According to r²SCAN+rVV10, ordered CsNaPS3 [C2/m, No. 12] has an electron density of states mass of 0.72 m_e, an effective density of conduction states at 300 K of 1.5e+19 per cm³, a distance to the next conduction band of 0.56 eV, a hole mass of 1.6 m_e, a hole density of states mass of 2.3 m_e and an effective density of valence states at 300 K of 8.8e+19 per cm³.

At the r2SCAN meta-GGA level, NbNiCu [P-6m2, No. 187] shows a shear modulus of 68.7 GPa, a Young's modulus of 185 GPa, a Poisson ratio of 0.35, a density of 9.06 g/cm³, a hydrostatic bulk modulus of 199 GPa and a universal anisotropy index of 0.55.

At the r2SCAN meta-GGA level, Hf5MnRh4 [P4/mmm] shows an interband ε2 (3 eV) of 13 and an interband ε2 (5 eV) of 13.

According to r²SCAN+rVV10, C22H20CuN4O6 [P-1, No. 2] has an elastic constant (C45) of 2.3 GPa, an elastic constant (C46) of 1.6 GPa and an elastic constant (C56) of 2.7 GPa.

According to r2SCAN meta-GGA, La2YNi2 [P4/mbm, No. 127] has a field gradient Vzz (Ni) of 2.72 ×10²¹ V/m², a field gradient's asymmetry (Ni) of 0.33, a quadrupole coupling size (Ni) of 10.6 MHz and a highest NQR line (Ni) of 5.42 MHz.

According to r2SCAN meta-GGA, Pd2SbTe [P-6m2, No. 187] has an interband ε2 (0.5 eV) of 81, an interband ε2 (0.75 eV) of 88, an interband ε2 (1 eV) of 43, an interband ε2 (1.25 eV) of 30, an interband ε2 (1.5 eV) of 22 and an interband ε2 (2 eV) of 14.

At the r2SCAN meta-GGA level, Mn2MoAl [Fm-3m, No. 225] shows a states at the Fermi level of 0.41 per eV per atom.

According to r²SCAN+U, BiNiO3 [R3] has a states at the Fermi level of 0.15 per eV per atom.

At the r²SCAN shifted to the HSE06 gap level, Sm3Re2O9 [P-1, No. 2] (remark: 4f levels left out) shows a theoretical onset above band gap of 0.20 eV, an onset of direct absorption at 10 per μm of 1.68 eV, a direct absorption at 589 nm of 5.7 per μm and an efficiency of an ideal solar cell 0.5 μm thick by direct absorption of 25.0 %.

At the r2SCAN meta-GGA level, MoFe2Pt3 [P4/mmm, No. 123] shows a nearest neighbours (Fe–Pt) of 2.68 Å and a nearest neighbours (Mo–Mo) of 2.73 Å.

According to r2SCAN meta-GGA, Ca3Pd9GeB2 [P-3m1, No. 164] has a quadrupole coupling size (B) of 0.163 MHz and a highest NQR line (B) of 0.082 MHz.

According to r²SCAN+U, EuCu4As2 [R-3m, No. 166] has a mean spins with what they induce (Eu) of 7.08 μB.

According to HSE06 hybrid DFT, Cs2CaI3Br [Immm] has a theoretical band gap of 5.1 eV.

At the r2SCAN meta-GGA level, V5In [Cmmm, No. 65] shows a Neel temperature of 865 K, a mean field temperature of 1120 K, a Curie Weiss temperature of -350 K, a magnon bandwidth of 530 meV, a fastest magnon speed of 110 km/s and a slowest magnon speed of 78 km/s.

At the r²SCAN+rVV10 level, TlAgCd2Cl8 [P2/m, No. 10] shows a theoretical band gap of 0.8 eV.

At the r2SCAN meta-GGA level, ZrNi4Rh [F-43m, No. 216] shows a bulk modulus of 209 GPa.